Calculated properties

compound	space group	case	experiment	theory	remark	result
Ne	Im-3m	-	Ne (solid, Fm-3m): band gap = 21.69 eV (0 K)	HSE06+D3	-	computed Eg 14.62 eV
TcCsF6	No. 166	under biaxial strain of +3% in the (0001) plane	-	DFT-r2SCAN	doubtful: two programs disagree under PBEsol	cell length a 5.806 Å; length of lattice vector c 15.26 Å; strain along the (0001) plane normal -2.384 %
Cu2Pd6B	No. 225	under biaxial strain of +1% in the (001) plane	-	DFT-r2SCAN	-	density ρ 10.29 g cm⁻³; ⟨dNN⟩ 2.203 Å; shortest center-to-vertex distance in the Cu coordination polyhedron 2.798 Å; distance from Cu to its farthest first-shell neighbor 2.833 Å; strain along the (001) plane normal -1.455 %
Sn2IrLiO6	No. 146	using the LiIrPb2O6 cell parameters	-	DFT-PBEsol	-	computed Eg 0.00 eV